Relaxed structures from a DFT study of the reaction O-Co(iPr-amd)* + NH3 → O-Co(NH2)* + HiPr-amd (co-reactant's ligand exchange; following O-H* + Co(iPr-amd)2 → O-Co(iPr-amd)* + HiPr-amd; the grafted Co is bonded to one O and one OH of the surface; iPr-amd = N,N'-diisopropylacetamidinato) on α-cristobalite SiO2(101) with 4.9 single silanols per nm²

They can include metastable forms and reference structures, such as a clean host or a free molecule. Learned potentials proposed many of the starting structures, and made any amorphous part.

A slab (C8CoH35N3O64Si32, net moment 1 μB), relaxed in r2SCAN+rVV10 with the first 40 atoms held:
143
Lattice="12.8567 0 0 -2.0524 12.6918 0 0 0 27.5" pbc="T T F"
H 7.08 2.814 6
H 3.353 5.987 6
H -0.375 9.16 6
H 8.755 12.333 6
H 1.73 0.184 6.474
H 10.859 3.357 6.474
H 7.132 6.53 6.474
H 3.405 9.703 6.474
O 5.86 1.102 7.332
O 2.133 4.275 7.332
O 11.262 7.448 7.332
O 7.535 10.621 7.332
Si 6.589 2.542 7.355
Si 2.862 5.715 7.355
Si -0.866 8.888 7.355
Si 8.264 12.061 7.355
Si 2.254 0.294 7.843
O 9.266 0.518 7.774
Si 11.383 3.467 7.843
O 5.539 3.691 7.774
Si 7.656 6.64 7.843
O 1.812 6.864 7.774
Si 3.929 9.813 7.843
O 10.942 10.037 7.774
O 0 2.816 7.898
O 9.129 5.989 7.898
O 5.402 9.162 7.898
O 1.675 12.335 7.898
Si 5.232 0.017 8.345
O 2.383 1.84 8.29
Si 1.505 3.19 8.345
O 11.512 5.013 8.29
Si 10.634 6.363 8.345
O 7.785 8.186 8.29
Si 6.907 9.536 8.345
O 4.058 11.358 8.29
O 7.806 2.577 8.414
O 4.078 5.75 8.414
O 0.351 8.923 8.414
O 9.48 12.096 8.414
Si 9.107 1.72 8.85
O 10.406 2.679 8.864
Si 5.376 4.886 8.853
O 6.676 5.849 8.864
Si 1.651 8.062 8.856
O 2.954 9.019 8.862
Si 10.787 11.24 8.859
O -0.776 12.203 8.861
O 5.179 0.709 9.797
O 1.527 3.897 9.786
O 10.638 7.007 9.827
O 6.904 10.164 9.835
O 5.206 4.259 10.337
O 1.474 7.465 10.347
O 8.941 1.138 10.351
O 10.653 10.686 10.373
O 0.095 2.238 11.195
Si 0.845 3.674 11.218
Si 4.565 0.505 11.275
O 9.117 5.439 11.285
Si 9.958 6.822 11.272
Si 6.242 10.003 11.294
O 1.803 11.755 11.345
O 5.423 8.609 11.356
O -0.208 4.86 11.534
O 8.988 8.073 11.599
O 5.268 11.25 11.607
O 3.527 1.685 11.666
Si 9.436 1.408 11.87
Si 5.655 4.52 11.871
Si 1.926 7.72 11.886
Si -1.706 10.943 11.904
O 5.787 6.108 12.118
O 10.909 0.824 12.152
O 9.531 2.988 12.179
O 7.12 3.924 12.204
O 3.388 7.086 12.179
O 2.062 9.277 12.21
O -0.254 10.348 12.223
O -1.629 12.522 12.242
O 5.833 0.657 12.273
O 2.013 3.758 12.322
Si 12.46 1.21 12.355
Si 8.667 4.334 12.388
O 11.111 6.821 12.411
Si 4.938 7.452 12.385
O 7.429 10.042 12.402
Si 1.324 10.697 12.508
Si -0.413 5.949 12.718
Si 8.775 9.211 12.729
Si 5.021 12.418 12.703
Si 3.276 2.846 12.773
O 0.853 6.943 12.829
O 10.05 10.19 12.842
O 8.402 0.642 12.856
O 4.591 3.798 12.858
O -0.146 1.941 13.794
O 8.94 4.93 13.883
O 5.256 7.922 13.92
O 1.667 11.239 13.948
H 0.794 2.007 14.048
H 9.875 4.964 14.133
O -0.755 5.17 14.113
H 6.199 7.852 14.125
O 4.554 11.795 14.128
O 2.747 2.274 14.19
H -0.422 4.266 14.196
O 8.423 8.518 14.177
H 8.995 7.8 14.464
H 3.114 1.534 14.736
H 5.151 11.177 14.735
H 7.138 1.909 14.795
Co 2.788 12.374 14.897
H -0.482 11.609 15.134
H 5.627 3.814 15.347
H 6.834 9.983 15.299
H 5.351 9.35 15.534
N 5.898 10.2 15.629
H 0.824 0.427 15.684
N 5.516 1.199 15.784
C 6.726 2.009 15.804
H 7.323 4.075 15.763
C 6.433 3.494 16.01
C -0.773 12.185 16.014
N 3.521 0.437 16.09
H 7.99 0.423 16.547
C 4.507 1.17 16.641
H 5.958 10.448 16.608
H 1.285 10.477 16.61
H -1.524 11.622 16.572
H 8.709 2.034 16.662
C 7.78 1.471 16.769
C 0.451 12.441 16.88
H 6.151 3.724 17.038
C 1.008 11.132 17.439
H 2.211 0.401 17.715
H 7.454 1.546 17.809
H 3.736 2.668 17.943
C 4.423 1.819 17.987
H 0.263 10.622 18.053
H 1.897 11.308 18.051
H 5.393 2.174 18.321
H 4.031 1.117 18.724

A slab (C8CoH35N3O64Si32, net moment 1 μB), relaxed in r2SCAN+rVV10 with the first 40 atoms held:
143
Lattice="12.8567 0 0 -2.0524 12.6918 0 0 0 27.5" pbc="T T F"
H 7.08 2.814 6
H 3.353 5.987 6
H -0.375 9.16 6
H 8.755 12.333 6
H 1.73 0.184 6.474
H 10.859 3.357 6.474
H 7.132 6.53 6.474
H 3.405 9.703 6.474
O 5.86 1.102 7.332
O 2.133 4.275 7.332
O 11.262 7.448 7.332
O 7.535 10.621 7.332
Si 6.589 2.542 7.355
Si 2.862 5.715 7.355
Si -0.866 8.888 7.355
Si 8.264 12.061 7.355
Si 2.254 0.294 7.843
O 9.266 0.518 7.774
Si 11.383 3.467 7.843
O 5.539 3.691 7.774
Si 7.656 6.64 7.843
O 1.812 6.864 7.774
Si 3.929 9.813 7.843
O 10.942 10.037 7.774
O 0 2.816 7.898
O 9.129 5.989 7.898
O 5.402 9.162 7.898
O 1.675 12.335 7.898
Si 5.232 0.017 8.345
O 2.383 1.84 8.29
Si 1.505 3.19 8.345
O 11.512 5.013 8.29
Si 10.634 6.363 8.345
O 7.785 8.186 8.29
Si 6.907 9.536 8.345
O 4.058 11.358 8.29
O 7.806 2.577 8.414
O 4.078 5.75 8.414
O 0.351 8.923 8.414
O 9.48 12.096 8.414
Si 9.107 1.719 8.852
O 10.406 2.679 8.864
Si 5.376 4.885 8.851
O 6.675 5.849 8.865
Si 1.652 8.064 8.852
O 2.953 9.02 8.864
Si 10.785 11.239 8.862
O -0.776 12.2 8.861
O 5.189 0.688 9.813
O 1.517 3.899 9.781
O 10.662 7.012 9.821
O 6.886 10.182 9.829
O 5.204 4.248 10.331
O 1.478 7.463 10.344
O 8.937 1.143 10.351
O 10.644 10.687 10.378
O 0.115 2.214 11.202
Si 0.843 3.661 11.214
O 9.132 5.423 11.241
Si 4.561 0.492 11.287
Si 9.967 6.812 11.255
O 5.432 8.605 11.332
Si 6.24 10.015 11.298
O 1.759 11.754 11.342
O -0.221 4.837 11.534
O 8.988 8.055 11.564
O 3.532 1.685 11.672
O 5.257 11.234 11.666
Si 9.418 1.403 11.878
Si 5.661 4.51 11.861
Si 1.923 7.704 11.881
Si -1.738 10.924 11.919
O 10.897 0.824 12.149
O 5.792 6.101 12.093
O 9.534 2.986 12.189
O 7.131 3.928 12.19
O 3.394 7.093 12.191
O 2.045 9.263 12.23
O -0.278 10.331 12.235
O 5.785 0.592 12.341
O 2.027 3.779 12.297
O -1.657 12.499 12.275
Si 12.447 1.2 12.364
Si 8.68 4.339 12.363
O 11.112 6.807 12.402
Si 4.955 7.446 12.351
O 7.436 10.022 12.388
Si 1.294 10.69 12.494
Si -0.419 5.929 12.714
Si 8.759 9.164 12.726
Si 3.273 2.857 12.77
O 0.856 6.92 12.824
Si 5.017 12.376 12.811
O 8.375 0.658 12.854
O 4.599 3.797 12.855
O 10.036 10.144 12.851
O -0.157 1.948 13.795
O 8.958 4.986 13.839
O 5.251 7.918 13.894
O 1.696 11.191 13.948
H 0.787 2.019 14.042
H 9.89 4.983 14.107
O -0.752 5.156 14.114
H 6.184 8.079 14.108
O 8.387 8.4 14.126
O 2.706 2.312 14.18
H -0.447 4.241 14.184
O 4.592 11.815 14.237
H 8.813 7.551 14.284
H 7.057 2.296 14.449
Co 2.803 12.623 14.644
H 3.105 1.619 14.78
H 3.998 8.815 14.833
H 2.662 9.917 14.761
H 4.185 10.508 14.881
N 3.574 9.673 15.205
H -0.474 11.854 15.21
H 5.593 4.126 15.312
N 5.559 1.481 15.541
C 6.756 2.31 15.501
H 7.325 4.381 15.559
H 0.927 0.672 15.871
C 6.471 3.77 15.854
N 3.656 0.575 16.02
H 8.085 0.683 15.991
H 8.818 2.289 16.135
C -0.669 12.409 16.13
H 3.478 9.636 16.212
C 7.906 1.712 16.305
C 4.672 1.351 16.495
H 1.25 10.581 16.565
H -1.384 11.846 16.733
H 6.305 3.918 16.922
C 0.635 12.609 16.89
H 7.694 1.721 17.378
C 1.169 11.273 17.406
H 2.491 0.571 17.751
C 4.697 1.914 17.88
H 2.152 11.391 17.87
H 3.907 2.661 17.998
H 5.652 2.373 18.107
H 0.49 10.838 18.142
H 4.508 1.124 18.609

A slab (C8CoH35N3O64Si32, net moment 1 μB), relaxed in r2SCAN+rVV10 with the first 40 atoms held:
143
Lattice="12.8567 0 0 -2.0524 12.6918 0 0 0 27.5" pbc="T T F"
H 7.08 2.814 6
H 3.353 5.987 6
H -0.375 9.16 6
H 8.755 12.333 6
H 1.73 0.184 6.474
H 10.859 3.357 6.474
H 7.132 6.53 6.474
H 3.405 9.703 6.474
O 5.86 1.102 7.332
O 2.133 4.275 7.332
O 11.262 7.448 7.332
O 7.535 10.621 7.332
Si 6.589 2.542 7.355
Si 2.862 5.715 7.355
Si -0.866 8.888 7.355
Si 8.264 12.061 7.355
Si 2.254 0.294 7.843
O 9.266 0.518 7.774
Si 11.383 3.467 7.843
O 5.539 3.691 7.774
Si 7.656 6.64 7.843
O 1.812 6.864 7.774
Si 3.929 9.813 7.843
O 10.942 10.037 7.774
O 0 2.816 7.898
O 9.129 5.989 7.898
O 5.402 9.162 7.898
O 1.675 12.335 7.898
Si 5.232 0.017 8.345
O 2.383 1.84 8.29
Si 1.505 3.19 8.345
O 11.512 5.013 8.29
Si 10.634 6.363 8.345
O 7.785 8.186 8.29
Si 6.907 9.536 8.345
O 4.058 11.358 8.29
O 7.806 2.577 8.414
O 4.078 5.75 8.414
O 0.351 8.923 8.414
O 9.48 12.096 8.414
Si 9.103 1.719 8.848
Si 5.38 4.895 8.848
O 10.407 2.673 8.865
O 6.682 5.849 8.865
Si 1.649 8.068 8.863
O 2.959 9.012 8.862
Si 10.778 11.24 8.853
O -0.775 12.193 8.864
O 5.282 0.643 9.826
O 1.537 3.789 9.846
O 10.671 6.996 9.828
O 6.918 10.171 9.828
O 8.877 1.145 10.339
O 5.202 4.325 10.351
O 1.448 7.528 10.375
O 10.546 10.691 10.351
O 0.045 2.121 11.249
O 9.23 5.3 11.22
O 5.476 8.484 11.236
O 1.786 11.607 11.18
Si 4.598 0.332 11.255
Si 0.864 3.513 11.283
Si 10.004 6.724 11.264
Si 6.252 9.907 11.268
O 3.562 1.55 11.549
O -0.121 4.744 11.629
O 8.969 7.912 11.608
O 5.23 11.101 11.631
Si 9.385 1.325 11.863
Si 5.681 4.527 11.882
Si 1.907 7.734 11.921
Si 11.064 10.851 11.879
O 10.841 0.667 12.044
O -0.327 10.224 12.031
O 7.154 3.928 12.147
O 3.38 7.099 12.14
O 9.529 2.887 12.262
O 5.75 6.081 12.302
O -1.69 12.402 12.341
O 5.754 0.403 12.392
Si 12.365 1.083 12.385
O 2.019 3.467 12.429
Si 8.711 4.273 12.366
O 11.154 6.72 12.404
Si 4.924 7.47 12.38
O 2.013 9.27 12.373
O 7.418 9.908 12.388
Si 1.196 10.689 12.419
Si 3.394 2.669 12.687
Si 8.742 9.053 12.737
O 8.332 0.574 12.831
O 4.636 3.695 12.807
Si -0.37 5.872 12.762
O 10.007 10.049 12.816
Si 5.028 12.245 12.762
O 0.876 6.892 12.856
O 12.517 1.824 13.816
O 8.948 4.963 13.83
O 5.127 8.173 13.84
O 1.383 11.469 13.769
O 3.292 1.892 14.146
H 9.865 4.951 14.139
H 6.042 8.24 14.145
H -0.432 4.193 14.23
O -0.696 5.122 14.179
O 8.412 8.334 14.166
H 4.634 10.629 14.232
O 4.861 11.567 14.233
H 8.725 7.429 14.273
H -0.645 9.237 14.482
H 0.146 1.365 14.563
H 4.065 2.019 14.703
Co 2.533 0.015 14.919
H 10.634 9.453 15.244
H 3.05 12.351 15.28
C -1.185 9.179 15.429
H 1.528 2.919 15.805
H -1.152 8.144 15.779
H 1.492 9.838 15.834
N 1.11 0.947 15.948
N -0.583 11.486 16.002
N 2.389 12.665 15.993
H 11.859 2.6 16.153
C -0.552 10.105 16.458
H 4.905 0.682 16.554
C 1.115 2.27 16.584
H 2.255 11.869 16.606
C -1.192 12.473 16.608
C 0.892 9.69 16.735
C -0.269 2.84 16.927
H -0.203 3.928 17.004
H 0.937 8.636 17.011
H -1.118 10.024 17.394
H 3.049 1.981 17.513
H 1.318 10.269 17.56
H 10.11 11.51 17.708
C 2.056 2.344 17.784
C 10.831 12.316 17.845
H 12.209 2.475 17.883
H 12.341 0.534 18.074
H 2.149 3.372 18.14
H 1.687 1.735 18.613
H -1.403 12.054 18.704

A slab (C8CoH35N3O64Si32, net moment 3 μB), relaxed in r2SCAN+rVV10 with the first 40 atoms held:
143
Lattice="12.8567 0 0 -2.0524 12.6918 0 0 0 27.5" pbc="T T F"
H 7.08 2.814 6
H 3.353 5.987 6
H -0.375 9.16 6
H 8.755 12.333 6
H 1.73 0.184 6.474
H 10.859 3.357 6.474
H 7.132 6.53 6.474
H 3.405 9.703 6.474
O 5.86 1.102 7.332
O 2.133 4.275 7.332
O 11.262 7.448 7.332
O 7.535 10.621 7.332
Si 6.589 2.542 7.355
Si 2.862 5.715 7.355
Si -0.866 8.888 7.355
Si 8.264 12.061 7.355
Si 2.254 0.294 7.843
O 9.266 0.518 7.774
Si 11.383 3.467 7.843
O 5.539 3.691 7.774
Si 7.656 6.64 7.843
O 1.812 6.864 7.774
Si 3.929 9.813 7.843
O 10.942 10.037 7.774
O 0 2.816 7.898
O 9.129 5.989 7.898
O 5.402 9.162 7.898
O 1.675 12.335 7.898
Si 5.232 0.017 8.345
O 2.383 1.84 8.29
Si 1.505 3.19 8.345
O 11.512 5.013 8.29
Si 10.634 6.363 8.345
O 7.785 8.186 8.29
Si 6.907 9.536 8.345
O 4.058 11.358 8.29
O 7.806 2.577 8.414
O 4.078 5.75 8.414
O 0.351 8.923 8.414
O 9.48 12.096 8.414
Si 10.775 11.238 8.849
Si 9.104 1.719 8.851
O 10.408 2.673 8.865
Si 5.38 4.894 8.85
O 6.682 5.849 8.864
Si 1.649 8.065 8.856
O 2.955 9.015 8.863
O -0.776 12.19 8.866
O 5.245 0.649 9.834
O 1.539 3.813 9.83
O 10.68 7.003 9.824
O 6.94 10.174 9.827
O 8.895 1.15 10.348
O 10.525 10.665 10.337
O 5.21 4.331 10.356
O 1.454 7.485 10.353
O 9.279 5.279 11.212
O 5.506 8.481 11.221
O 1.785 11.64 11.231
Si 4.61 0.364 11.295
O 0.115 2.116 11.252
Si 0.894 3.535 11.277
Si 10.03 6.713 11.263
Si 6.29 9.898 11.271
O -0.138 4.73 11.622
O 8.981 7.887 11.62
O 5.269 11.088 11.644
O 3.601 1.575 11.679
Si 9.421 1.318 11.869
Si 5.711 4.534 11.882
Si 1.941 7.691 11.887
Si 11.079 10.813 11.85
O 10.89 0.678 12.033
O -0.313 10.169 11.959
O 7.185 3.923 12.117
O 3.419 7.068 12.098
O 9.553 2.876 12.288
O 5.813 6.094 12.29
O 2.051 9.239 12.296
O -1.656 12.364 12.297
O 5.801 0.392 12.396
Si 12.428 1.06 12.361
O 2.062 3.564 12.394
Si 8.737 4.265 12.361
O 11.184 6.732 12.398
Si 4.955 7.461 12.359
O 7.456 9.889 12.394
Si 1.198 10.626 12.379
Si 8.776 9.028 12.75
O 8.388 0.543 12.843
Si 3.408 2.748 12.776
O 4.677 3.741 12.835
Si -0.35 5.868 12.753
O 0.917 6.862 12.838
O 10.051 10.018 12.829
Si 5.066 12.232 12.773
O -0.217 1.755 13.809
O 8.963 4.978 13.817
O 5.13 8.177 13.819
O 1.33 11.312 13.79
H 9.876 4.956 14.137
O -0.69 5.138 14.178
H 8.713 7.379 14.248
H 6.033 8.197 14.161
O 8.476 8.312 14.188
H -0.821 8.963 14.238
H 4.735 10.584 14.216
O 4.874 11.539 14.238
O 3.248 2.156 14.287
H -0.349 4.24 14.278
H 0.173 1.196 14.547
H 2.418 1.691 14.462
C -0.687 8.71 15.289
Co 0.563 11.979 15.339
H -0.996 7.673 15.437
H 3.096 12.213 15.416
H 0.378 8.784 15.524
H 4.454 0.985 15.61
N 1.002 0.539 15.911
H 10.309 9.568 15.884
N 4.44 0.025 15.953
H 11.888 2.462 16.044
N -1.023 11.005 16
H 1.587 2.478 16.208
C -1.495 9.637 16.184
C -1.702 12.089 16.291
H 11.189 0.096 16.421
C 0.974 1.755 16.756
H 4.731 0.033 16.923
H 9.347 11.08 16.85
C 9.791 12.071 16.914
C -0.389 2.426 16.967
H -0.229 3.453 17.303
H 11.872 1.925 17.73
C -1.358 9.23 17.65
H 11.166 8.2 17.794
H 2.669 1.118 17.951
H -0.311 9.296 17.955
H 9.849 12.347 17.969
C 1.659 1.506 18.098
H 10.912 9.876 18.306
H 1.101 0.774 18.689
H 1.726 2.427 18.68

A slab (C8CoH35N3O64Si32, net moment 3 μB), relaxed in r2SCAN+rVV10 with the first 40 atoms held:
143
Lattice="12.8567 0 0 -2.0524 12.6918 0 0 0 27.5" pbc="T T F"
H 7.08 2.814 6
H 3.353 5.987 6
H -0.375 9.16 6
H 8.755 12.333 6
H 1.73 0.184 6.474
H 10.859 3.357 6.474
H 7.132 6.53 6.474
H 3.405 9.703 6.474
O 5.86 1.102 7.332
O 2.133 4.275 7.332
O 11.262 7.448 7.332
O 7.535 10.621 7.332
Si 6.589 2.542 7.355
Si 2.862 5.715 7.355
Si -0.866 8.888 7.355
Si 8.264 12.061 7.355
Si 2.254 0.294 7.843
O 9.266 0.518 7.774
Si 11.383 3.467 7.843
O 5.539 3.691 7.774
Si 7.656 6.64 7.843
O 1.812 6.864 7.774
Si 3.929 9.813 7.843
O 10.942 10.037 7.774
O 0 2.816 7.898
O 9.129 5.989 7.898
O 5.402 9.162 7.898
O 1.675 12.335 7.898
Si 5.232 0.017 8.345
O 2.383 1.84 8.29
Si 1.505 3.19 8.345
O 11.512 5.013 8.29
Si 10.634 6.363 8.345
O 7.785 8.186 8.29
Si 6.907 9.536 8.345
O 4.058 11.358 8.29
O 7.806 2.577 8.414
O 4.078 5.75 8.414
O 0.351 8.923 8.414
O 9.48 12.096 8.414
Si 9.11 1.722 8.848
O 10.407 2.681 8.863
Si 5.378 4.892 8.851
O 6.679 5.849 8.864
Si 1.65 8.067 8.856
O 2.957 9.015 8.863
Si 10.775 11.236 8.85
O -0.777 12.189 8.865
O 5.24 0.644 9.837
O 1.53 3.839 9.818
O 10.662 7.009 9.823
O 6.933 10.155 9.833
O 5.202 4.305 10.347
O 10.517 10.657 10.333
O 8.955 1.149 10.351
O 1.456 7.505 10.361
O 0.102 2.149 11.234
O 9.174 5.366 11.225
O 1.754 11.651 11.232
Si 4.572 0.378 11.289
Si 0.871 3.575 11.259
Si 9.983 6.769 11.258
O 5.463 8.545 11.307
Si 6.268 9.949 11.282
O -0.163 4.774 11.594
O 8.971 7.978 11.598
O 5.284 11.19 11.585
O 3.578 1.599 11.658
Si 11.073 10.834 11.845
Si 9.444 1.391 11.874
Si 5.669 4.522 11.881
Si 1.917 7.715 11.901
O -0.33 10.17 11.958
O 3.387 7.086 12.144
O 10.9 0.771 12.171
O 9.551 2.961 12.233
O 7.143 3.92 12.153
O 5.777 6.095 12.237
O -1.649 12.397 12.229
O 2.031 9.259 12.335
O 5.746 0.39 12.417
Si 12.468 1.099 12.375
O 2.03 3.605 12.38
Si 8.688 4.316 12.364
O 11.134 6.756 12.396
Si 4.931 7.46 12.392
O 7.433 9.971 12.41
Si 1.168 10.651 12.396
Si -0.393 5.896 12.737
Si 8.753 9.097 12.748
Si 5.067 12.309 12.733
O 8.369 0.642 12.824
Si 3.344 2.745 12.784
O 4.626 3.741 12.834
O 0.87 6.899 12.841
O 10.032 10.078 12.841
O -0.116 1.763 13.841
O 8.925 4.99 13.835
O 1.221 11.348 13.801
O 5.123 8.066 13.898
H 0.804 1.725 14.147
H 9.844 4.974 14.14
O 2.979 2.141 14.234
O -0.737 5.163 14.157
H 6.044 8.172 14.175
O 8.403 8.366 14.166
O 4.901 11.6 14.196
H -0.367 4.282 14.285
H 8.735 7.469 14.284
H 5.724 11.47 14.674
H 3.65 1.632 14.77
H 6.318 1.574 14.784
H 3.654 9.601 14.9
H 2.149 9.136 15.303
Co 2.166 11.686 15.379
H 4.932 3.592 15.462
H 6.682 3.743 15.585
N 2.901 9.769 15.566
C 5.99 1.719 15.818
N 4.774 0.902 15.912
C 5.809 3.23 15.997
H -1.297 12.491 16.077
H 8.047 1.679 16.501
H 3.236 9.468 16.475
H 7.219 0.113 16.589
C 7.098 1.188 16.726
H -0.337 10.255 16.827
C 3.973 0.822 16.999
H 1.037 1.25 17.046
H 5.726 3.519 17.046
N 1.212 12.401 16.992
C 0.875 0.171 17.098
H 3.508 2.812 17.604
H 10.752 12.679 17.645
H 6.867 1.369 17.779
C -0.221 10.659 17.837
C 0.008 12.162 17.762
C 3.858 1.881 18.054
H 0.626 10.161 18.313
H -1.123 10.428 18.404
H 4.83 2.086 18.502
H 3.167 1.589 18.84
H 0.119 12.543 18.787

A slab (C8CoH32N2O64Si32, net moment 1 μB), relaxed in r2SCAN+rVV10 with the first 40 atoms held:
139
Lattice="12.8567 0 0 -2.0524 12.6918 0 0 0 27.5" pbc="T T F"
H 7.08 2.814 6
H 3.353 5.987 6
H -0.375 9.16 6
H 8.755 12.333 6
H 1.73 0.184 6.474
H 10.859 3.357 6.474
H 7.132 6.53 6.474
H 3.405 9.703 6.474
O 5.86 1.102 7.332
O 2.133 4.275 7.332
O 11.262 7.448 7.332
O 7.535 10.621 7.332
Si 6.589 2.542 7.355
Si 2.862 5.715 7.355
Si -0.866 8.888 7.355
Si 8.264 12.061 7.355
Si 2.254 0.294 7.843
O 9.266 0.518 7.774
Si 11.383 3.467 7.843
O 5.539 3.691 7.774
Si 7.656 6.64 7.843
O 1.812 6.864 7.774
Si 3.929 9.813 7.843
O 10.942 10.037 7.774
O 0 2.816 7.898
O 9.129 5.989 7.898
O 5.402 9.162 7.898
O 1.675 12.335 7.898
Si 5.232 0.017 8.345
O 2.383 1.84 8.29
Si 1.505 3.19 8.345
O 11.512 5.013 8.29
Si 10.634 6.363 8.345
O 7.785 8.186 8.29
Si 6.907 9.536 8.345
O 4.058 11.358 8.29
O 7.806 2.577 8.414
O 4.078 5.75 8.414
O 0.351 8.923 8.414
O 9.48 12.096 8.414
Si 9.109 1.721 8.845
O 10.407 2.679 8.866
Si 5.376 4.892 8.86
O 6.681 5.845 8.865
Si 1.648 8.064 8.855
O 2.955 9.016 8.863
Si 10.779 11.237 8.856
O -0.778 12.196 8.861
O 5.242 0.653 9.849
O 1.503 3.858 9.802
O 10.654 7.005 9.823
O 6.948 10.162 9.827
O 8.933 1.137 10.34
O 1.444 7.478 10.345
O 5.188 4.334 10.37
O 10.576 10.666 10.352
O 1.687 11.645 11.137
O 0.079 2.164 11.229
Si 0.839 3.597 11.24
O 9.178 5.348 11.223
O 5.493 8.459 11.22
Si 4.525 0.352 11.268
Si 9.972 6.763 11.257
Si 6.269 9.879 11.253
O -0.2 4.785 11.584
O 8.956 7.97 11.593
O 5.228 11.079 11.564
O 3.564 1.566 11.728
Si 9.395 1.359 11.874
Si 5.635 4.522 11.919
Si 1.903 7.708 11.883
Si 11.066 10.865 11.889
O 3.378 7.09 12.123
O -0.336 10.232 12.121
O 10.861 0.768 12.169
O 7.12 3.938 12.171
O 9.482 2.923 12.255
O 2.036 3.659 12.311
O 5.735 6.079 12.338
O 2.025 9.263 12.253
O -1.685 12.434 12.263
Si 12.421 1.133 12.383
Si 8.674 4.313 12.369
O 11.12 6.771 12.397
Si 4.916 7.469 12.378
O 7.404 9.932 12.401
Si 1.212 10.669 12.382
O 5.68 0.252 12.454
Si -0.411 5.906 12.736
Si 5.058 12.182 12.721
O 8.302 0.569 12.778
Si 3.286 2.757 12.807
O 0.859 6.898 12.827
Si 8.739 9.086 12.752
O 9.997 10.092 12.835
O 4.606 3.701 12.862
O 1.504 11.405 13.745
O -0.187 1.84 13.83
O 8.949 4.992 13.829
O 5.11 8.221 13.817
H 0.746 1.879 14.111
H 9.877 4.983 14.113
O -0.767 5.168 14.147
O 2.719 2.242 14.233
H 6.975 2.362 14.206
H 6.013 8.221 14.165
O 8.401 8.354 14.167
H 4.731 10.542 14.21
O 4.891 11.496 14.19
H -0.399 4.288 14.288
H 8.769 7.475 14.31
Co 4.738 0.009 14.374
H 3.138 1.579 14.835
C 6.774 2.295 15.278
H 5.482 4.033 15.289
N 5.64 1.381 15.372
H -0.362 11.664 15.359
H 7.206 4.396 15.453
H 8.259 0.748 15.601
H 8.889 2.399 15.685
C 6.415 3.706 15.747
C 8.041 1.759 15.943
N 3.852 0.372 16.032
H 1.716 10.355 16.105
H 1.172 0.383 16.3
C 4.905 1.11 16.436
C -0.401 12.095 16.36
H 6.306 3.764 16.831
C 1.012 12.216 16.918
H 7.954 1.743 17.031
H -1.013 11.454 16.997
C 1.67 10.847 17.078
H 2.687 10.942 17.465
H 1.097 10.219 17.763
H 3.011 0.012 17.9
C 5.139 1.5 17.86
H 6.059 2.059 17.981
H 4.306 2.104 18.225
H 5.191 0.605 18.483
